First-principles data

With r2SCAN, we obtain for the (01-12) trigonal AgAu2Al6 surface (space group P-3m1, no. 164) a surface energy of 1.25 J/m².
With r2SCAN, we obtain for the (01-12) surface of SrAlGeH (space group P3m1) (remark: may be polar) a surface energy of 0.95 J/m².
Calculations on the (10-11) rhombohedral TiMoC2 surface (space group R3m, no. 160) with r2SCAN yield a surface energy of 3.40 J/m².
With r2SCAN, we obtain for the (101) tetragonal Pt27Cu5 surface (space group P4/mmm, no. 123) a surface energy of 1.89 J/m².
With r2SCAN+rVV10, we obtain for the (0001) rhombohedral RbAcS2 surface (space group R-3m, no. 166) a surface energy of 0.52 J/m².
With r2SCAN+U, we obtain for the (211) double perovskite Sr2CoNbO6 surface (space group Fm-3m, no. 225) (ISPIN = 1) a surface energy of 1.73 J/m².
Calculations on the (201) surface of RuTeSe (space group P213) with r2SCAN yield a surface energy of 1.23 J/m².
With r2SCAN, we obtain for the (10-11) surface of Hf4Ir2Pd2Sn2SbAs (space group R3m) (remark: may be polar) a surface energy of 1.90 J/m².
With r2SCAN, we obtain for the (2-1-12) trigonal BiW2S4Cl3 surface (space group P312, no. 149) a surface energy of 0.76 J/m².
With r2SCAN, we obtain for the (211) surface of Co8Ni (space group I4/mmm) a surface energy of 2.64 J/m².
Calculations on the (11-20) hexagonal Sn6SiO8 surface (space group P63mc, no. 186) with r2SCAN yield a surface energy of 0.31 J/m².
With r2SCAN, we obtain for the (11-2) monoclinic Ta35WN18 surface (space group Cm, no. 8) a surface energy of 3.10 J/m².
With r2SCAN, we obtain for the (201) orthorhombic Ag8PbMg16CdGa6S32 surface (space group P222, no. 16) a surface energy of 0.61 J/m².
With r2SCAN+rVV10, we obtain for the (201) monoclinic In3AsSe3 surface (space group Cm, no. 8) a surface energy of 0.55 J/m².
With r2SCAN, we obtain for the (10-10) Ti2Ta2AlC3 MAX phase surface a surface energy of 2.25 J/m².
With r2SCAN, we obtain for the (11-1) monoclinic Sn2B2O7 surface (space group C2/m, no. 12) a surface energy of 0.81 J/m².